Calculated properties

Calculations on the reaction O-Ga(NMe2)2* + H → O-Ga(NMe2)(NMeCH2)* + H2 (hydrogen abstraction by a radical; following O-H* + Ga(NMe2)3 → O-Ga(NMe2)2* + HNMe2; the grafted Ga is bonded to one O and one OH of the surface) on α-cristobalite SiO2(101) with 4.9 single silanols per nm² (1.63 nm² cell) with ωB97M-V//r²SCAN+rVV10 (remark: not checked against measurements) yield an adsorption energy before reaction (negative if bound) of 0.15 eV, a reaction energy (from the separated reactants to the separated products) of -0.57 eV, a reaction energy (from the separated reactants to the separated products, at the best site found) of -0.66 eV and a reaction energy (from the separated reactants to the adsorbed products, before desorption) of -0.50 eV.